Calculated properties

Within r2SCAN+rVV10, a surface Ti atom (bonded to 5 N; 0.2 Å below the surface's top heavy atom; one of 13 alike) of bare (100) face of TiN is found to have a d<sub>min</sub>(Ti–N) of 2.00 Å and a longest Ti-N bond distance of 2.12 Å.